DFT results

SnTe3 in Cmcm was studied in r²SCAN+rVV10, where its Sn 5s projected DOS at the Fermi level (states/eV per Sn atom) equals 0.20, its Sn 5p projected DOS at the Fermi level (states/eV per Sn atom) equals 0.16, its Te 5s projected DOS at the Fermi level (states/eV per Te atom) equals 0.030 and its Te 5p projected DOS at the Fermi level (states/eV per Te atom) equals 0.62.

AsEuLiS3 in P21/c was studied in r²SCAN+U, where its avg. spin mag. moment per Eu (own + induced) equals 6.98 Bohr magnetons.

MnO6PtSb in Pc was studied in r²SCAN+U, where its number of electrons in occupied 5p states per Sb atom equals 1.0, its occupied Sb 5p band center relative to the valence band maximum equals -6.24 eV, its number of electrons in occupied 2p states per O atom equals 5.0 and its occupied O 2p band center relative to the valence band maximum equals -4.26 eV.

C11H8O3 in P-1 was studied in r²SCAN+SOC, where its valence-band spin splitting equals 0.00 meV, its linear spin-splitting coefficient for holes equals 0.00 eV Å, its magnitude of the conduction-band spin splitting equals 0.00 meV and its k-linear conduction-band spin-splitting coefficient equals 0.00 eV Å.